Within DFT-HSE06, monoclinic CuMn₂Se₄ in C2/m is found to have a density of states N(E) averaged over approximately EF ± 0.2 eV of 0.302 states/eV per atom, a spin polarization near the Fermi level of 99.25 % and a largest local spin magnetic moment μ_spin of 4.223 Bohr magnetons.